{"formula": "Bi5SbSe3Te6", "case": "neutral selenium on the tellurium site (site 4 of 6) in a sheet, 30-atom cell", "xc": "r2SCAN+rVV10", "calculated width of the largest electronic gap close to E_F [eV]": 0.881, "calculated energy of the lowest unoccupied state relative to the highest occupied state [eV]": 0.881}
{"formula": "CdMgSe2", "sg": "P3m1", "case": "arsenic dopant on a selenium site (site 5 of 6), 1 in 24", "xc": "DFT-HSE06", "calculated width of the largest electronic gap close to E_F [eV]": 1.535, "calculated energy of the lowest unoccupied state relative to the highest occupied state [eV]": 0.000, "net magnetic moment of the simulation cell (spin only) [μ_B]": 1, "largest local magnetic moment (spin contribution) [μ_B]": 0.339}
{"formula": "HgP2", "sg": "P63/mmc", "xc": "DFT-HSE06", "calculated width of the largest electronic gap close to E_F [eV]": 0.338, "calculated energy of the lowest unoccupied state relative to the highest occupied state [eV]": 0.338}
{"formula": "Na2ZnSnTe4", "sg": "I-4", "xc": "DSH", "calculated width of the largest electronic gap close to E_F [eV]": 2.436, "calculated energy of the lowest unoccupied state relative to the highest occupied state [eV]": 2.436}